DFT results

r²SCAN gives AgHS(110) (Ama2) (10.8-Å-thick slab) a calculated lowest direct bandgap of 1.929 eV.